Computed values

Within GGA-PBE, ordered CoTa₀.₅Nb₂.₅S₆ [P321, #150] (remark: doubtful: it includes the strain energy of another functional's geometry) is found to have a formation energy referenced to the P6322 phases of CoTa₃S₆ and CoNb₃S₆ of 1.165 meV/atom.